First-principles data

Within r²SCAN+U, Nd2NiO4 in P42/ncm (remark: 4f levels left out) is found to have a calculated energy gap of 2.56 eV.

HgCd2SeS2 in Cmc21 was studied in HSE06 hybrid DFT, where its calculated energy gap equals 1.39 eV.

RbNbO3 in Cmcm, orthorhombic was studied in r²SCANh, where its calculated energy gap equals 5.13 eV.

Within r2SCAN meta-GGA, Li2NiSn in F-43m, cubic is found to have a calculated energy gap of 0.00 eV.

Within HSE06 hybrid DFT, Mg2PdO4 in Cmmm, orthorhombic is found to have a calculated energy gap of 3.40 eV.

Within r2SCAN meta-GGA, BaSr7Si4O16 in P1, triclinic is found to have a calculated energy gap of 5.44 eV.

When ReSi1.75 (alloy, triclinic, P1) is measured, the band gap is 0.12 eV (298 K, indirect, optical measurements). Re4Si7 in P-4c2, tetragonal was studied in HSE06 hybrid DFT, where its calculated energy gap equals 1.12 eV.

Within r²SCANh, Ag2CuO4 in P21/c, monoclinic is found to have a calculated energy gap of 0.00 eV.

BaPb3Dy2Ta2O12 in R3, rhombohedral was studied in HSE06 hybrid DFT (remark: 4f levels left out), where its calculated energy gap equals 4.29 eV.

Within r2SCAN meta-GGA, Ti2MoSi2N6 in P63/mmc, hexagonal is found to have a calculated energy gap of 0.00 eV.

AgFe2Se3 in Pnma, orthorhombic was studied in r2SCAN meta-GGA, where its calculated energy gap equals 0.84 eV.

TiSn7O16 in Immm, orthorhombic was studied in r²SCANh, where its calculated energy gap equals 3.34 eV.

ordered BeTe0.25S0.75 in I-42m, tetragonal was studied in r²SCAN+rVV10, where its calculated energy gap equals 2.73 eV.

TaPtAl in Pnma, orthorhombic (spin-paired calculation) was studied in HSE06 hybrid DFT, where its calculated energy gap equals 0.00 eV.

HfReC2 in P63/mmc, hexagonal was studied in r2SCAN meta-GGA, where its calculated energy gap equals 0.00 eV.

Li2Hf(CN2)3 in R-3c, rhombohedral was studied in r²SCANh, where its calculated energy gap equals 3.79 eV.

Within r²SCANh, TiTaO3N in P212121, orthorhombic is found to have a calculated energy gap of 3.26 eV.

Within HSE06 hybrid DFT, GaAl3P4 in Cm is found to have a calculated energy gap of 2.38 eV.

Within evGW0, HfSn3O8 in P2/m, monoclinic is found to have a calculated energy gap of 4.14 eV.

ZnBe2Se3 in P3m1, trigonal was studied in DD-r²SCANH with spin-orbit coupling, where its calculated energy gap equals 3.59 eV.

Experiment gives GeS2 (phase not stated) a band gap of 3.4 eV. Within G0W0 with spin-orbit coupling, GeS2 in I-42d, tetragonal is found to have a calculated energy gap of 4.22 eV.

Ni2Al3Ge in Pnma, orthorhombic was studied in r2SCAN meta-GGA, where its calculated energy gap equals 0.00 eV.

Mg2RuO4 in Fd-3m was studied in r2SCAN meta-GGA, where its calculated energy gap equals 0.61 eV.

Ag7Cd3Ga9Te20 in R3, rhombohedral was studied in HSE06 hybrid DFT, where its calculated energy gap equals 1.56 eV.

In the lab, CuAlS2 (chalcopyrite) shows a band gap of 3.5 eV (approximate). Within r2SCAN meta-GGA, CuAu-ordered CuAlS2 is found to have a calculated energy gap of 1.92 eV.

Within r2SCAN meta-GGA, Na8LiSr(CN2)5(N3) in P4/mmm, tetragonal is found to have a calculated energy gap of 3.45 eV.

MgAlRhO4 in Imma, orthorhombic was studied in DD-RSH-CAM with spin-orbit coupling, where its calculated energy gap equals 4.49 eV.

Within r2SCAN meta-GGA, Li4Be3B3 in Im-3m, cubic is found to have a calculated energy gap of 0.00 eV.

Within HSE06 hybrid DFT, InSbS in C2/m, monoclinic is found to have a calculated energy gap of 1.40 eV.

Within rev-vdW-DF2, NH4Cl in R3m, rhombohedral is found to have a calculated energy gap of 4.80 eV.

Within HSE06 hybrid DFT, AlCH in P4/nmm, tetragonal is found to have a calculated energy gap of 1.78 eV.

ordered Hf0.5Zr0.5Cl4 in C2, monoclinic was studied in HSE06 hybrid DFT, where its calculated energy gap equals 4.37 eV.